Computed values

1. Co at the Σ5 (210)[001] symmetric tilt grain boundary in fcc Ir, substituting for Ir, 1.21 solute atoms per nm²: DFT-r2SCAN closest Co-Ir approach 2.36 Å, cobalt solute charge by Bader partitioning 0.57 e, normal expansion relative to the clean grain boundary -0.04 Å, magnetic moment of the Co solute 1.99 μB